Computed values

Q: What does HSE06 give for the aluminum–silicon complex (Al_Si–Si_Hf) in zircon-type HfSiO4 (charge 0, spin 1/2, about C1 symmetry, nucleus: O with 2 Si at 1.64 to 1.93 Å and 1 Hf at 2.19 Å, 2.48 Å from the atom with the most spin) (remark: a lower, rearranged state exists)?
A: The p contribution to the site's PAW-sphere spin magnetisation is 0.012 electrons.

Q: What does LAK on r2SCAN geometries give for an In atom (with a share of the trapped electrons; neighbours O at 2.08, 2.09 and 2.24 Å; nearest metal In at 2.92 Å; 1.36 Å from the defect) at an O vacancy (charge 0; the missing O was bonded to 4 In; nearest metals In at 1.4 Å, In at 2.1 Å, In at 2.2 Å, In at 2.5 Å and In at 3.8 Å) in amorphous mixed oxide of indium, gallium and zinc in the atomic proportions 10:1:1 (remark: such values missed their lab check, which had only other elements; a learned potential made the glass; it may ionize in a larger cell)?
A: The ¹¹⁵In nuclear quadrupole coupling constant (C_Q) is 286 MHz and the quadrupolar asymmetry parameter η_Q is 0.54.

Q: What does HSE06 give for Lu on Hf's site next to interstitial Cu in monoclinic HfO2 in P21/c (charge -1, spin 1/2, about C1 symmetry, nucleus: O with 1 Cu at 1.96 Å, 2 Hf at 2.07 to 2.11 Å and 1 Lu at 2.22 Å, 1.96 Å from the atom with the most spin) (remark: this charge is never the stable one)?
A: The ¹⁷O Fermi contact term is -27.3 MHz, the axial component of the ¹⁷O hyperfine tensor, (A∥ − A_iso)/2 is -12.2 MHz, the ¹⁷O quadrupolar coupling constant C_Q is -2.33 MHz, the electric field gradient asymmetry parameter is 0.61, the spin-up minus spin-down electron count in the atom's Voronoi cell is 0.073 electrons and the spin-up minus spin-down s occupation in the atom's PAW sphere is 0.003 electrons.

Q: What does HSE06 ΔSCF on r2SCAN geometries give for a Ga atom (with a share of the trapped electrons; neighbours O at 1.90, 1.91 and 1.96 Å; nearest metal In at 2.80 Å; 1.46 Å from the defect) at an O vacancy holding one H (charge -1; as H on metal; the missing O was bonded to 1 In, 1 Ga and 1 Zn; nearest metals Ga at 1.5 Å, In at 1.8 Å, Zn at 2.1 Å, In at 3.6 Å and In at 3.6 Å) in amorphous mixed oxide of indium, gallium and zinc in the atomic proportions 2:1:1 (remark: not checked against measurements; a learned potential made the glass; it may ionize in a larger cell; metals trap two of the electrons, and in HSE06 such forms are almost never as stable as charge +1; without the cell's charged background, about 0.2 eV higher per unit of positive charge)?
A: The Ga 2p core-level binding energy shift relative to the Ga average in the defect-free film is -0.74 eV.

Task: estimate the r²SCAN result for a Ga atom (bonded to 4 O; 2.76 Å from the defect) at an O vacancy holding one H (charge -1; as H on metal; the missing O was bonded to 1 In and 2 Ga; nearest metals In at 1.9 Å, Ga at 2.0 Å, Ga at 2.8 Å, Ga at 3.5 Å and Ga at 3.6 Å) in amorphous In-Ga oxide (In:Ga = 1:5) (remark: not checked against measurements; a learned potential made the glass; it may ionize in a larger cell; metals trap two of the electrons, and in HSE06 such forms are almost never as stable as charge +1; without the cell's charged background, about 0.2 eV higher per unit of positive charge; with the core hole its sign may differ).
Answer: Ga 1s binding energy shift without final-state effects, relative to the Ga average in the defect-free film 0.00 eV and initial-state gallium 1s core-electron binding energy minus that of the same atom without the defect 0.33 eV

Q: What does r²SCAN give for a Ga atom (neighbours O at 1.79, 1.84, 1.86 and 1.92 Å; nearest metal Ga at 2.86 Å; 3.55 Å from the defect) at an O vacancy (charge +2; the missing O was bonded to 3 Ga; nearest metals Ga at 2.0 Å, Ga at 2.5 Å, Ga at 3.1 Å, Ga at 3.5 Å and Ga at 3.5 Å) in non-crystalline Ga-Zn oxide of metal composition Ga:Zn = 2:1 (remark: not checked against measurements; a learned potential made the glass; without the cell's charged background, about 0.2 eV higher per unit of positive charge; with the core hole its sign may differ)?
A: The Ga 1s binding energy shift without final-state effects, relative to the Ga average in the defect-free film is 0.06 eV and the initial-state gallium 1s core-electron binding energy minus that of the same atom without the defect is -0.31 eV.

Task: estimate the HSE06 result for In on Si's site next to interstitial Cr in diamond cubic Si in Fd-3m (charge 0, spin 5/2, about C3v symmetry, nucleus: Cr with 9 Si at 2.50 to 2.81 Å and 1 In at 2.64 Å, part of the defect and with the most spin).
Answer: spin-up minus spin-down electron count in the atom's Voronoi cell 4.016 electrons, spin-up minus spin-down s occupation in the atom's PAW sphere 0.034 electrons, p contribution to the site's PAW-sphere spin magnetisation 0.038 electrons and atomic d spin population ρ_d (PAW sphere) 3.748 electrons

Q: What does rev-vdW-DF2 give for an ordered monolayer of the carboxylic acid C12H24O2 (R-COOH → RCOO* + H*, R = undecyl, H* on a surface anion) on bare GaN(10-10) surface (2.43 molecules per nm², 2 per cell) (remark: this kind of calculation missed its lab check; such tilts were far too large)?
A: The average angle between the molecular tails and the surface normal is 66.5 deg.

Task: estimate the HSE06-D3(BJ) on r2SCAN+rVV10 geometries result for a parallel bilayer of CdI2-type ZnCl2 on HfS2 sliding from AbC AbC to AbC BcA stacking (sites lettered from the bottom, anions in capitals, strained to a common lattice) (remark: not checked against measurements).
Answer: change in the electrostatic potential step (top vacuum minus bottom vacuum) -23.0 mV and switchable out-of-plane polarization P_2D (half the absolute change in dipole per area) 0.102 pC/m

Task: estimate the r2SCAN-D4//ωB97X-D3(BJ) result for the gas-phase oxidative addition Mo(CH2CHCH2)Cp(CO) + CH4 → MoH(CH2CHCH2)(CH3)Cp(CO) (remark: the same calculation in ωB97M-V missed its lab check on activation energies).
Answer: enthalpy of activation at 298 K (singlet pathway, from separated reactants) 25.0 kJ mol⁻¹

Task: estimate the LAK on r2SCAN geometries result for an H atom (neighbours Ga at 1.72 Å (which has 4 O), Zn at 1.74 Å (3 O); nearest O at 2.48 and 2.61 Å) at an O vacancy holding one H (charge 0; as H on metal; the missing O was bonded to 2 Ga and 1 Zn; nearest metals Ga at 1.7 Å, Zn at 2.0 Å, Ga at 2.3 Å, Zn at 3.0 Å and Zn at 3.4 Å) in amorphous InGaZnO4 with a low mass density of 5.24 g cm⁻³ (remark: a learned potential made the glass; it may ionize in a larger cell; this form is never the stable one in HSE06).
Answer: s-like net spin within the atom's PAW radius 0.002 electrons

Q: What does r2SCAN on r2SCAN+rVV10 geometries give for an unsupported 3-cation-layer (001) slab cleaved from ferroelectric o-ZrO2 (Pca21) (polar axis c, with 1 × (F⁻ added on the positive face and O replaced by F on the negative face) per 27 Å² cell) (remark: not checked against measurements; the bare film is only metastable)?
A: The reaction energy per pair of surface charges added to the bare film, consuming HF and releasing H2O (negative = favorable) is -4.015 eV.